First-principles data

According to r2SCAN, BeP2O6 (I-42m) has a net magnetic moment μ of 0.0 Bohr magnetons per atom.
At the r2SCAN linear response, mean field level, Ba3TiTc2O9 (Amm2) shows a molecular-field Néel point from a linear-response calculation of 1146 K.